First-principles data

| Formula | Case | Theory | Q_Bader (mean) of added H bound to 1 O [e] | Average H-O distance for added H with 1 bonded O neighbors [Å] |
|---|---|---|---|---|
| hydroxylated anatase TiO2(001) with 4.7 × 10¹⁴ terminal OH cm⁻² and 6.2 × 10¹⁴ adsorbed HCl cm⁻² | 1.28 nm² supercell | r²SCAN+rVV10 | 0.63 | 0.988 |